Simulation summary

| crystal | symmetry | case | functional | result |
|---|---|---|---|---|
| Sr$_{2}$Cr$_{2}$O$_{5}$ | Pbam, No. 55 | - | PBE+U | cell parameter a 5.623 Å; lattice constant b 10.77 Å; lattice constant c 3.968 Å |
| ordered HgS$_{0.5}$Se$_{0.5}$ | P$\bar{4}$m2, No. 115 | - | DFT (PBE) | cell parameter a 4.337 Å; lattice constant c 6.142 Å; theoretical density 7.362 g/cm^3; average nearest-neighbour interatomic distance 2.637 Å; min. Hg–1NN distance 2.616 Å; longest Hg–X distance (X = first-shell neighbor) 2.700 Å |
| CuNbO$_{3}$ | R$\bar{3}$c, No. 167 | - | DFT (PBE) | cell parameter a 5.213 Å; lattice constant c 14.35 Å; theoretical density 6.032 g/cm^3; average nearest-neighbour interatomic distance 2.006 Å; d$_{min}$(Cu–any atom) 2.004 Å |
| ordered NbSe$_{0.5}$Te$_{1.5}$ | - | two-dimensional structure, +1.6% uniaxial strain along the shortest lattice vector | DFT (PBEsol) | cell parameter a 3.598 Å; lattice constant b 6.184 Å; average nearest-neighbour interatomic distance 2.669 Å; vertical distance between the top and bottom atoms 3.740 Å; min. Se–1NN distance 2.555 Å; longest Se–X distance (X = first-shell neighbor) 2.566 Å |